When the ligand transfer F* + SiCl3(CH3) → Cl* + SiFCl2(CH3), which hands Cl to a top Al atom (originally bonded to 6 F) on α-AlF3(01-12) at its sixfold-coordinated site (periodic surface cell, 1.92 nm² in area) is calculated with r2SCAN+rVV10 (remark: the saddle may be that of another motion), the ZPE correction to Ea (from the adsorbed state) is -0.02 eV and the zero-point energy correction to the transition-state energy, relative to the separated reactants is 0.01 eV.

When the gas-phase reaction Ni(EtCp)2 → Ni(cyclo[C(CH2)CHCHCHCH])(EtCp) + CH3 is calculated with r2SCAN-D4//PBE0-D3(BJ) (remark: not checked against measurements), the 298 K enthalpy of reaction is 248.4 kJ/mol.

When tricarbonyl(trimethylenemethane)ruthenium adsorbed on a full inhibitor layer of 3-hexyne (bound by hexyne + H* → C6H11*; 2.7 per nm²) on amorphous MoO3 with 4.1 OH per nm² (a model of molybdenum's native oxide) (1.46 nm² cell, gas at 10 Pa) is calculated with transition-state theory on r2SCAN+rVV10 (remark: not checked against measurements; one patch of a glass that a learned potential made; with estimated vibrations), the log10 of the equilibrium site occupancy (fraction of sites) by the intact molecule at 250 °C, neglecting reactions is -9.3.

We ran CCSD(T)//ωB97X-D3(BJ) on the gas-phase ion-pair formation e⁻ + BMe2(NH3) → BMe(NH3)⁺ + CH3⁻ + e⁻ (remark: not checked against measurements) and found that its thermochemical reaction threshold ΔE(0 K) is 9.46 eV.